We ran r²SCAN+rVV10 with HSE06 band edges on Ti2AlN(10-10)/YPO4(100) (remark: this method failed a lab check: a barrier's change between two metals on one substrate) and found that its barrier height Φ_Bn is 2.79 eV and its barrier height Φ_Bp is 5.08 eV.